Calculated properties

Within PBEsol on HSE06 geometries, As on N's site next to Zn on Ga's site in wurtzite GaN in P63mc (charge 0, spin 1/2, about Cs symmetry, nucleus: Ga with 4 N at 1.93 to 1.95 Å, 5.0 Å from the atom with the most spin, mean of 2 alike) is found to have a ⁶⁹Ga quadrupolar coupling constant C_Q of -4.95 MHz and a Voronoi spin population of the atom of 0.004 electrons.